Simulation summary

monoclinic C₁₇H₁₅BrO [P2₁] was studied in r2SCAN+rVV10, where its mean Bader charge (C) equals 0.00 e, its mean Bader charge (H) equals 0.08 e, its mean Bader charge (O) equals -1.21 e and its mean Bader charge (Br) equals -0.10 e.
Within r²SCAN, tetragonal Co-Pd-Pt compound CoPd₂Pt [P4mm] is found to have a sizes of spin moments (with spin-orbit coupling, Co) of 2.26 μB, a sizes of spin moments (with spin-orbit coupling, Pt) of 0.34 μB and a net spin moment (with spin-orbit coupling) of 2.99 μB per formula unit.
Within r²SCAN, orthorhombic Rh-Cu-Sn compound Rh₂CuSn₂ [Pmma] is found to have an interband ε2 (0.5 eV) of 54, an interband ε2 (0.75 eV) of 32, an interband ε2 (1 eV) of 23, an interband ε2 (1.25 eV) of 19, an interband ε2 (1.5 eV) of 14 and an interband ε2 (2 eV) of 11.
Within r²SCAN, tetragonal Ca-Pt-Au-Al compound CaPtAuAl₂ [P4/nmm] is found to have a unscreened plasma energy of free electrons of 5.17 eV, a least unscreened plasma energy over polarisations of 4.10 eV, a lowest plasmon of 12.22 eV, a plasmonic quality −ε1/ε2 at 633 nm of 1.2, a sunlight absorbed by an opaque piece of 26 % and a daylight through a 10 nm film of 33 %.
Within r²SCAN, tetragonal Sr-Ca-Au compound SrCa₂Au₂ [P4/mbm] is found to have a permittivity at 633 nm (ε1) of -11 and a permittivity at 633 nm (ε2) of 8.8.
Pa2O2Se [P-3m1] was studied in r²SCAN, where its mean Bader basin volume (Pa) equals 19.9 Å³, its mean Bader basin volume (O) equals 11.5 Å³ and its mean Bader basin volume (Se) equals 26.7 Å³.
Within r²SCAN, hexagonal Mg-Ni-Ga compound MgNi₃Ga₂ [P6₃/mmc] is found to have a field gradient Vzz (Mg) of -0.64 ×10²¹ V/m², a field gradient's asymmetry (Mg) of 0.00, a quadrupole coupling size (Mg) of 3.09 MHz, a highest NQR line (Mg) of 0.926 MHz, a field gradient Vzz (Ga) of 7.03 ×10²¹ V/m² and a field gradient's asymmetry (Ga) of 0.00.
Within r²SCAN, hexagonal Nb-Pd-Cu compound NbPdCu [P6̄m2] is found to have a mean interband ε2 from 800 to 2500 nm of 29.
tetragonal In₂Se₂S [I4₁md] was studied in r2SCAN+rVV10, where its distance to the next valence band equals 0.00 eV.
Within r2SCAN+U, cubic La₄Mn₆O₁₉ (lanthanum manganese oxide) [I23] is found to have a bulk modulus of 150 GPa.
monoclinic NiCdGe₂O₆ [C2/c] was studied in r2SCAN+U, where its hole mass (along c) equals 2.2 m_e and its hole mass (along b) equals 22 m_e.
monoclinic Bi₂MgSnO₆ (bismuth magnesium tin oxide) [P2₁/c] was studied in r2SCAN shifted to the HSE06 gap+SOC, where its onset of direct absorption at 1 per μm equals 3.64 eV, its calculated onset above band gap equals 0.13 eV, its onset of direct absorption at 10 per μm equals 3.76 eV, its direct absorption at 589 nm equals 0.00 per μm and its efficiency of an ideal solar cell 0.5 μm thick by direct absorption equals 0.7 %.
monoclinic TlBa₆I₅ (thallium barium iodide) [C2/m] was studied in r2SCAN+rVV10, where its states at the Fermi level per eV per atom of its element (Tl 6s) equals 0.002, its states at the Fermi level per eV per atom of its element (Tl 6p) equals 0.35, its states at the Fermi level per eV per atom of its element (Ba 5d) equals 0.66 and its states at the Fermi level per eV per atom of its element (I 5p) equals 0.036.
Within r²SCAN, tetragonal CsKCd₂F₆ (cesium potassium cadmium fluoride) [P4/mmm] is found to have a field gradient Vzz (Cs) of -0.197 ×10²¹ V/m², a field gradient's asymmetry (Cs) of 0.00, a quadrupole coupling size (Cs) of 0.016 MHz, a highest NQR line (Cs) of 0.003 MHz, a field gradient Vzz (K) of 0.086 ×10²¹ V/m² and a field gradient's asymmetry (K) of 0.00.
Within r2SCAN+rVV10 shifted to the HSE06 gap, cubic Na₈HfSb₄ (sodium hafnium antimonide) [Fd3̄m] is found to have a direct absorption at 589 nm of 0.49 per μm and an efficiency of an ideal solar cell 0.5 μm thick by direct absorption of 17.5 %.
BaAuIn [P-62m] was studied in r²SCAN, where its quadrupole coupling size (In) equals 60.1 MHz and its highest NQR line (In) equals 10.0 MHz.